Calculations on rhombohedral Hf<sub>2</sub>InC (R-3m, No. 166) with rMS-RPBEl yield a density of states within about 0.4 eV of the Fermi level of 0.266 states/eV per atom.
Calculations on monoclinic LaCl<sub>2</sub>I (P2<sub>1</sub>/m, No. 11) with DSH yield a theoretical band gap of 4.99 eV.
Calculations on Zr2CuP2 (P63/mmc) with PBEsol yield an elastic Debye temperature of 457.9 K.
Calculations on Hf4C3S (Cmmm) with LDA yield a density of states within about 0.4 eV of the Fermi level of 0.256 states/eV per atom.
With LDA, we obtain for cubic LiIr<sub>2</sub>Si (Fm-3m, No. 225) a bulk modulus of 265 GPa.
Experimentally, CdTe (phase not stated) has a band gap of 1.44 eV (298 K, one of two polymorphs). Calculations on rock-salt CdTe with r2SCAN-L yield a theoretical band gap of 0.00 eV.
With LDA, we obtain for orthorhombic W<sub>2</sub>HfVS<sub>8</sub> (Pma2, No. 28) (2 + 2 superlattice) a density of states within about 0.4 eV of the Fermi level of 0.529 states/eV per atom.
Calculations on monoclinic ordered KZr<sub>0.5</sub>Ti<sub>0.5</sub>O<sub>3</sub> (Cm, No. 8) (1 + 1 superlattice) with MACE-MPA-0 (machine-learned potential) yield a formation energy of -2.50 eV per atom.